We ran r2SCAN on r2SCAN+rVV10 geometries on the reaction Si-CH3 + H2 → Si-H + CH4 of one molecule with one Si-CH3 bond in methylated silica glass (SiCOH) with three Si atoms per methyl group (simulation cell Si30C10O55H30) (for one 1.84 Å Si–C bond selected for low transition-state energy, attacked Si coordinated by 3 O and 1 C, leaving C by 3 H and 1 Si, at 109°, 110° and 115° to the breaking bond) (remark: barely checked against measurements; the glass is a bond-switching model; other bonds change too; probably about 0.2 eV too low, to judge by coupled cluster on molecules) and found that its transition-state energy relative to the gas-phase molecule and pristine glass is 2.94 eV and its barrier to reaction from the molecule's energetically most favourable state beside the bond is 2.95 eV.
We ran ωB97M-V//r2SCAN+rVV10 on the reaction O-[C3H9Si]* + AlCl3 → O-AlCl2* + [C3H9Si]Cl at a full inhibitor layer of (dimethylamino)trimethylsilane (bound by SiMe3(NMe2) + H* → SiC3H9* + C2H7N; 0.7 per nm²) on methylated amorphous SiO2 (a model of SiOCH), with 2.8 Si-CH3 and 1.4 OH per nm² (1.45 nm² cell) (remark: not checked against measurements; one patch of a glass that a learned potential made; the slab may have a lower form) and found that its transition-state level, with the zero of energy at the separated reactants is 0.04 eV, its transition-state energy relative to the adsorbed state is 1.30 eV, its ΔE_rxn (separated reactants → adsorbed products) is -1.05 eV and its reaction energy between isolated reactants and isolated products is 0.05 eV.
When the reaction [C5H7O2]* + Mo(NMe2)4 → NMe2* + [C5H7O2]Mo(NMe2)3* (Mo(NMe2)4 = tetrakis(dimethylamido)molybdenum) at a full inhibitor layer of acetylacetone (enol) (bound by Hacac → C5H7O2* + ½ H2; 2.7 per nm²) on bare W(110) (1.48 nm² cell) is calculated with rev-vdW-DF2//r2SCAN+rVV10 (remark: not checked against measurements; from a constrained structure, not a true saddle), the transition-state level, with the zero of energy at the separated reactants is 3.82 eV and the transition-state energy relative to the adsorbed state is 4.48 eV.
When the reaction Si-H + NH3 → Si-NH2 + H2 of one molecule with one Si-H bond in amorphous SiCN:H with a hydrogen content of 21 at.% (simulation cell Si46N32C26H28) (reaction at Si having 1 Si–H, 2 Si–N and 1 Si–C bonds, cleaving a representative 1.47 Å bond to H that is coordinated to 1 Si) is calculated with r2SCAN on r2SCAN+rVV10 geometries (remark: barely checked against measurements; the glass is a bond-switching model; other bonds change too; this glass's gap and easiest reactions may be those of defects; probably about 0.2 eV too low, to judge by coupled cluster on molecules; the highest of 2 saddles), the transition-state energy relative to the gas-phase molecule and pristine glass is 2.40 eV and the barrier to reaction from the molecule's energetically most favourable state beside the bond is 1.78 eV.